DFT results

Task: estimate the DFT (r2SCAN) result for GaAu2Sc2 in P4/mbm, No. 127.
Answer: width of the hyperbolic frequency range 0.00 eV and average interband dielectric loss factor ε″ over the 800–2500 nm band 39

Task: estimate the DFT (r2SCAN) result for ZnMg3La in P2_1/m, No. 11.
Answer: width of the hyperbolic frequency range 0.00 eV and average interband dielectric loss factor ε″ over the 800–2500 nm band 55

Task: estimate the DFT (r2SCAN) result for Ga4AgCu3La2 in P-4m2, No. 115.
Answer: width of the hyperbolic frequency range 0.00 eV and average interband dielectric loss factor ε″ over the 800–2500 nm band 32

Q: What does DFT (r2SCAN) give for RuCaSi in P4/nmm, No. 129?
A: The width of the hyperbolic frequency range is 0.09 eV and the average interband dielectric loss factor ε″ over the 800–2500 nm band is 22.

Task: estimate the DFT (r2SCAN) result for PbIr2Ce2 in P4/mbm, No. 127.
Answer: width of the hyperbolic frequency range 0.00 eV and average interband dielectric loss factor ε″ over the 800–2500 nm band 42

Q: What does DFT (r2SCAN) give for PdPt2Ga2 in C2/m?
A: The width of the hyperbolic frequency range is 0.00 eV and the average interband dielectric loss factor ε″ over the 800–2500 nm band is 29.

Task: estimate the DFT (r2SCAN) result for BaMgAu2Ga in I-4m2.
Answer: width of the hyperbolic frequency range 0.00 eV and average interband dielectric loss factor ε″ over the 800–2500 nm band 38

Task: estimate the DFT (r2SCAN) result for TbPdGa in Pnma.
Answer: width of the hyperbolic frequency range 0.00 eV and average interband dielectric loss factor ε″ over the 800–2500 nm band 44

Q: What does DFT (r2SCAN) give for Ga3PtSr2 in P6_3/mmc, No. 194?
A: The width of the hyperbolic frequency range is 0.00 eV and the average interband dielectric loss factor ε″ over the 800–2500 nm band is 34.

Task: estimate the DFT (r2SCAN) result for Ni4MgSr2Ge3 in P-4m2, No. 115.
Answer: width of the hyperbolic frequency range 0.00 eV and average interband dielectric loss factor ε″ over the 800–2500 nm band 30

Task: estimate the DFT (r2SCAN) result for Ga2Ir2MgCa in P-3m1, No. 164.
Answer: width of the hyperbolic frequency range 0.00 eV and average interband dielectric loss factor ε″ over the 800–2500 nm band 26

Task: estimate the DFT (r2SCAN) result for IrHo3 in Pnma, No. 62.
Answer: width of the hyperbolic frequency range 0.00 eV and average interband dielectric loss factor ε″ over the 800–2500 nm band 36

Q: What does DFT (r2SCAN) give for Mg6Ca5 in C2/m, No. 12?
A: The width of the hyperbolic frequency range is 0.00 eV and the average interband dielectric loss factor ε″ over the 800–2500 nm band is 36.

Task: estimate the DFT (r2SCAN) result for ZnAg2Ca in Cmcm, No. 63.
Answer: width of the hyperbolic frequency range 0.00 eV and average interband dielectric loss factor ε″ over the 800–2500 nm band 43

Task: estimate the r2SCAN+rVV10 result for Sr2PdAs2 in C2/m.
Answer: width of the hyperbolic frequency range 0.53 eV and average interband dielectric loss factor ε″ over the 800–2500 nm band 8.8

Task: estimate the DFT (r2SCAN) result for MgAgSb (magnesium silver antimonide) in Pnma, No. 62.
Answer: width of the hyperbolic frequency range 0.06 eV and average interband dielectric loss factor ε″ over the 800–2500 nm band 4.3

Q: What does DFT (r2SCAN) give for Al2GaAg in P4/mmm, No. 123?
A: The width of the hyperbolic frequency range is 0.00 eV and the average interband dielectric loss factor ε″ over the 800–2500 nm band is 57.

Q: What does DFT (r2SCAN) give for In2CuPd4La in R-3m, No. 166?
A: The width of the hyperbolic frequency range is 0.00 eV and the average interband dielectric loss factor ε″ over the 800–2500 nm band is 42.

Q: What does DFT (r2SCAN) give for Cu5PdY6 in Cmmm, No. 65?
A: The width of the hyperbolic frequency range is 0.00 eV and the average interband dielectric loss factor ε″ over the 800–2500 nm band is 27.

Q: What does DFT (r2SCAN) give for NiVTi2 in P4/mmm, No. 123?
A: The width of the hyperbolic frequency range is 0.00 eV and the average interband dielectric loss factor ε″ over the 800–2500 nm band is 42.

Task: estimate the DFT (r2SCAN) result for InPt4MgSc2 in P4/mmm, No. 123.
Answer: width of the hyperbolic frequency range 0.00 eV and average interband dielectric loss factor ε″ over the 800–2500 nm band 33

Q: What does DFT (r2SCAN) give for Mg6HgCd2 in P-62m?
A: The width of the hyperbolic frequency range is 0.00 eV and the average interband dielectric loss factor ε″ over the 800–2500 nm band is 70.

Task: estimate the DFT (r2SCAN) result for InZn5Ag6 in Cmmm, No. 65.
Answer: width of the hyperbolic frequency range 0.00 eV and average interband dielectric loss factor ε″ over the 800–2500 nm band 16

Q: What does DFT (r2SCAN) give for Ga3Al5 in Cmmm?
A: The width of the hyperbolic frequency range is 0.00 eV and the average interband dielectric loss factor ε″ over the 800–2500 nm band is 53.

Task: estimate the DFT (r2SCAN) result for Ti2Mo3Si3 in Ibam.
Answer: width of the hyperbolic frequency range 0.00 eV and average interband dielectric loss factor ε″ over the 800–2500 nm band 50

Q: What does DFT (r2SCAN) give for NdGeSi in Imma?
A: The width of the hyperbolic frequency range is 0.00 eV and the average interband dielectric loss factor ε″ over the 800–2500 nm band is 45.

Task: estimate the DFT (r2SCAN) result for Mg4Ag3Zn in R-3m.
Answer: width of the hyperbolic frequency range 0.00 eV and average interband dielectric loss factor ε″ over the 800–2500 nm band 22

Q: What does DFT (r2SCAN) give for GaZn6 in R-3, No. 148?
A: The width of the hyperbolic frequency range is 0.00 eV and the average interband dielectric loss factor ε″ over the 800–2500 nm band is 73.

Q: What does DFT (r2SCAN) give for Cu8Mg in I4/mmm, No. 139?
A: The width of the hyperbolic frequency range is 0.00 eV and the average interband dielectric loss factor ε″ over the 800–2500 nm band is 9.8.

Q: What does DFT (r2SCAN) give for HfZr3Cu2 in P4mm?
A: The width of the hyperbolic frequency range is 0.00 eV and the average interband dielectric loss factor ε″ over the 800–2500 nm band is 42.

Task: estimate the DFT (r2SCAN) result for Sr2Au5Zn2 in P4/mmm.
Answer: width of the hyperbolic frequency range 0.00 eV and average interband dielectric loss factor ε″ over the 800–2500 nm band 36

Task: estimate the DFT (r2SCAN) result for Y8P3S4 in C2/m.
Answer: width of the hyperbolic frequency range 0.00 eV and average interband dielectric loss factor ε″ over the 800–2500 nm band 25